First-principles data

Calculations on BiSbSiO5 (space group P21) with HSE06 hybrid DFT yield a calculated Eg of 4.68 eV.
With r2SCAN meta-GGA, we obtain for Sr2Mn2O4Se (space group Pnma) an elongation of the Wulff shape of 1.02, an equilibrium crystal shape (ECS) flatness of 1.36, a percentage area of the main crystallographic form in the equilibrium habit of 60 %, an average surface energy of the equilibrium crystal shape of 0.77 J/m2, a formation energy of a 5 nm nanoparticle of -2.345 eV per atom and an equilibrium crystal shape (ECS) sphericity Ψ of 0.90.
Calculations on NiCoTe4 (space group P2/m) with r2SCAN meta-GGA yield a shear elastic modulus of 35 GPa and a tensile modulus of 88 GPa.
Calculations on Ir3RhP2 (space group I41md) with r2SCAN meta-GGA yield a shear elastic modulus of 104 GPa and a tensile modulus of 278 GPa.
Calculations on the (100) surface of Na9O3(PO4) (space group P-4m2) (another cut) with DFT (PBEsol) (remark: perhaps lowered by a distortion) yield a surface energy of 0.13 J/m2.
With r2SCAN meta-GGA, we obtain for Pt8V (space group I4/mmm) a calculated density of 19.87 g/cm³, a formation energy ΔEcp relative to the most competing phases of -31 meV atom⁻¹, an atomization energy per atom of 5.86 eV per atom and a density of states at the Fermi energy of 1.00 per eV per atom.
Calculations on Cs4N2H4S (space group P4/mbm) with r2SCAN+rVV10 yield a formation energy of -0.53 eV per atom.
With r2SCAN meta-GGA, we obtain for AgCu4I5 (space group I-4) a magnetization M of 0.00 μ_B/atom.
With HSE06 hybrid DFT, we obtain for Lu2GeO5 (space group Pnnm) a calculated direct band gap of 5.27 eV, a calculated density of 6.42 g/cm³ and a formation energy ΔEcp relative to the most competing phases of 48 meV atom⁻¹.
Calculations on CuHg6Zn8CmSe8S8 (space group Cm) with r2SCAN+rVV10 yield a calculated density of 6.41 g/cm³, a formation energy ΔEcp relative to the most competing phases of 108 meV atom⁻¹ and an atomization energy per atom of 2.91 eV per atom.
Calculations on WZr3C4 (space group P63/mmc) with r2SCAN meta-GGA yield a calculated Eg of 0.00 eV.
With r2SCAN+U+rVV10, we obtain for CrNaF6 (space group P-1) a formation energy ΔEcp relative to the most competing phases of 5 meV atom⁻¹.
With r2SCAN meta-GGA, we obtain for Cd4Ta3SbO14 (space group Pmma) a mean atomic volume of 12.7 Å³/atom.
With HSEsol, we obtain for Sc16HgSr7Se32 (space group P1) a mean atomic volume of 26.6 Å³/atom.
Calculations on LaCu2NiFe4O12 (space group Immm) with r2SCAN+U yield a calculated density of 6.00 g/cm³ and a formation energy ΔEcp relative to the most competing phases of 33 meV atom⁻¹.
With r2SCAN meta-GGA, we obtain for Ni6Mo6C (space group Fd-3m) a mean atomic volume of 12.2 Å³/atom.